| Formula | Space group | Theory | Computed minimum vertical band gap [eV] | Hole conductivity effective mass (directional harmonic mean) [m₀] | G_VRH [GPa] | Young's modulus E in the Hill approximation [GPa] | Poisson's ratio (Hill) | Aggregate compressional wave velocity VP [km/s] |
|---|---|---|---|---|---|---|---|---|
| Ba1 Ga2 Se2 Te2 | Cccm, no. 66 | DFT-HSE06 | 1.952 | 0.628 | 14.24 | 35.82 | 0.258 | 2.969 |